Within ωB97M-V//ωB97X-D3(BJ), gas-phase cleavage of the parent ion SnF2Br⁺ into the fragment ion SnFBr⁺ and atomic F (remark: not checked against measurements) is found to have a dissociation energy (T = 0 K) of 3.63 eV.
Ni2Al3 (No. 164) (Ni-rich by 0.2 at.%) was studied in PBEsol + transition-state theory with r²SCAN vibrations (remark: the same calculation in r2SCAN missed its lab check on diffusion in compounds; leaves out a mechanism that could be faster; a lower path may exist), where its diffusion activation energy Q of Ni in the c direction at 300 °C (net atomic transport, not tracer) equals 3.86 eV, its lg D of Ni parallel to c at 100 °C, mass-transport diffusivity rather than tracer diffusivity, D in cm² s⁻¹ equals -50.1, its lg D of Ni parallel to c at 300 °C, mass-transport diffusivity rather than tracer diffusivity, D in cm² s⁻¹ equals -31.9 and its lg D of Ni parallel to c at 400 °C, mass-transport diffusivity rather than tracer diffusivity, D in cm² s⁻¹ equals -26.9.
the gas-phase dissociation SnCl2(NMe2)⁻ → SnCl2 + NMe2⁻ was studied in ωB97M-V//ωB97X-D3(BJ) (remark: not checked against measurements), where its dissociation energy (T = 0 K) equals 3.69 eV.
the reaction Ru(PhEt)(chd)(g) + 22 O3(g) → Ru(s) + C6H6(g) + 8 CO2(g) + 22 O2(g) + 6 H2O(g) (PhEt: ethylbenzene, chd: 1,3-cyclohexadiene) was studied in RPBE//rev-vdW-DF2 (remark: this method missed its lab check, putting depositions too far uphill), where its electronic energy of reaction equals -78.22 eV, its reaction free energy at 200 °C with each gas at 1 bar equals -87.68 eV, its reaction free energy at 300 °C with each gas at 1 bar equals -89.73 eV and its reaction free energy at 400 °C with each gas at 1 bar equals -91.72 eV.
Within GGA-PBEsol, substitutional Nb (Mo site) at the 1/2⟨111⟩ dislocation of screw character in molybdenum (No. 229) (slip vector 1/2⟨111⟩, line sense along ⟨111⟩, one defect per 8.1 Å of dislocation length) is found to have a distance between Nb and its closest neighboring atom in the bulk of 2.73 Å and a q_Löwdin(Nb), bulk of 0.05 e.
Within r²SCAN ΔSCF on r²SCAN+rVV10 geometries, a Si atom (in H5Si2; bonded to 2 H and Si, and to O of the surface) of reacted Si2H6 (split into H5Si2 (on O) and H (on Al)) on clean (0001)-oriented α-Al2O3 surface (at a coverage of 0.73/nm²) (remark: not checked against measurements; other products may be lower) is found to have a Si 2p3/2 CLS vs. the Si site with 3 H and one Si as bonded neighbors in gas-phase Si2H6 of 0.39 eV, a ΔBE_initial-state(Si 2p3/2) vs. Si bonded to 3 H and Si in Si2H6(g) of 1.62 eV and a core-hole screening contribution to the Si 2p3/2 binding energy shift with respect to Si bound to 3 H and another Si in gaseous Si2H6 of -1.23 eV.
the surface reaction WCl* + H* = W* + HCl* on the (110) facet of W was studied in rev-vdW-DF2 (remark: this method missed its lab check; only an estimate, as no saddle converged; the top lies below the separated reactants or products), where its activation energy E_a (reference: reactants adsorbed separately) equals 2.29 eV.
The etch step *AsH + HF(g) → F (on 2 Ga) + *AsH-H (HF splitting its H-F bond) on GaAs(100)-(2×2), ending in As dimers with one H each (1.28 nm² cell) was studied in transition-state theory on ωB97M-V//r²SCAN+rVV10 (remark: not checked against measurements), where its log10(rate/s⁻¹) per free site, from the gas at 1 Torr and 25 °C equals -8.2, its log10(rate/s⁻¹) per free site, from the gas at 1 Torr and 250 °C equals -3.5, its log10(rate/s⁻¹) per free site, from the gas at 1 Torr and 600 °C equals -0.9, its log10(k/s⁻¹) from the adsorbed state at 25 °C equals -3.6, its log10(k/s⁻¹) from the adsorbed state at 250 °C equals 2.8 and its log10(k/s⁻¹) from the adsorbed state at 600 °C equals 6.3.
Within HSE, interstitial F next to interstitial H in α-quartz SiO2 (P3221) (net spin 1 μB at charge -1 and 0 μB at charge -2) (remark: one charge is never the lowest (negative U); the pair isn't bound at some charges) is found to have an E(-/2-) - E_VBM of 5.28 eV and an E_CBM - E(-/2-) of 2.54 eV.
gaseous PdCl⁺ (triplet, cation of: palladium monochloride) was studied in ωB97X-D3(BJ), where its Pd-Cl internuclear distance equals 2.175 Å.
Within r²SCAN on HSE06 geometries, O on N's site next to P on Si's site in β-Si3N4 (P63/m) (charge +1, spin 1/2, on the N site with 3 Si at a mean 1.73 Å, about Cs symmetry, nucleus: Si with 4 N at 1.71 to 1.79 Å, 2.76 Å from the atom with the most spin, mean of 2 alike) (remark: this charge is never the stable one) is found to have a Voronoi spin population of the atom of 0.002 electrons.
Within LDA, Gd-substituted wurtzite GaN (16.7% cation-site substitution) ((0001) film, -3% biaxial strain, one Ga40Gd8N48 SQS) (remark: the same calculation in r2SCAN+rVV10 missed its lab check) is found to have an optical dielectric constant normal to the c-axis of 6.14 and a high-frequency dielectric constant parallel to the c axis of 6.43.